Calculations on Ti4FeIr3 in I4/mmm with r²SCAN yield an electric field gradient V_zz at Ti of 0.62 ×10²¹ V/m², a η of the EFG at Ti of 0.76, an unsigned quadrupole coupling constant (QCC) of Ti of 3.70 MHz, a max. NQR freq. (Ti) of 0.744 MHz, an electric field gradient V_zz at Fe of -1.58 ×10²¹ V/m² and a η of the EFG at Fe of 0.06. Calculations on K3Na2AuP2 in P63/mmc, #194 with r2SCAN+rVV10 yield an electric field gradient V_zz at Na of 1.79 ×10²¹ V/m², a η of the EFG at Na of 0.00, an unsigned quadrupole coupling constant (QCC) of Na of 4.50 MHz, a max. NQR freq. (Na) of 2.25 MHz, an electric field gradient V_zz at P of 1.81 ×10²¹ V/m² and a η of the EFG at P of 0.00. With r2SCAN+rVV10, we obtain for UTeO5 (uranyl tellurite) in Pbcm, #57 an electric field gradient V_zz at U of 86.1 ×10²¹ V/m², a η of the EFG at U of 0.72, an electric field gradient V_zz at Te of -52.3 ×10²¹ V/m² and a η of the EFG at Te of 0.27. With r2SCAN+rVV10, we obtain for Ba8SrSb6 in R-3, #148 an electric field gradient V_zz at Sr of 3.45 ×10²¹ V/m², a η of the EFG at Sr of 0.00, an unsigned quadrupole coupling constant (QCC) of Sr of 25.5 MHz, a max. NQR freq. (Sr) of 4.25 MHz, an electric field gradient V_zz at Sb of 2.80 ×10²¹ V/m² and a η of the EFG at Sb of 0.23. Calculations on Cr2Pd8Si in Immm with r²SCAN yield an electric field gradient V_zz at Cr of 0.55 ×10²¹ V/m², a η of the EFG at Cr of 0.09, an unsigned quadrupole coupling constant (QCC) of Cr of 1.99 MHz, a max. NQR freq. (Cr) of 0.996 MHz, an electric field gradient V_zz at Si of 4.23 ×10²¹ V/m² and a η of the EFG at Si of 0.32. Calculations on Cs3Sn4Cl12 in Im-3m with r2SCAN+rVV10 yield an electric field gradient V_zz at Cs of 0.86 ×10²¹ V/m², a η of the EFG at Cs of 0.00, an unsigned quadrupole coupling constant (QCC) of Cs of 0.072 MHz, a max. NQR freq. (Cs) of 0.015 MHz, an electric field gradient V_zz at Sn of 1.65 ×10²¹ V/m² and a η of the EFG at Sn of 0.00. With r²SCAN, we obtain for Au2PbP2 in Cmcm, #63 an electric field gradient V_zz at Pb of 13.6 ×10²¹ V/m², a η of the EFG at Pb of 0.98, an electric field gradient V_zz at P of -6.08 ×10²¹ V/m² and a η of the EFG at P of 0.46. With r2SCAN+U, we obtain for Sr2NiF6 in P42/mnm an electric field gradient V_zz at Sr of 5.23 ×10²¹ V/m², a η of the EFG at Sr of 0.09, an unsigned quadrupole coupling constant (QCC) of Sr of 38.6 MHz, a max. NQR freq. (Sr) of 6.43 MHz, an electric field gradient V_zz at Ni of -0.84 ×10²¹ V/m² and a η of the EFG at Ni of 0.27.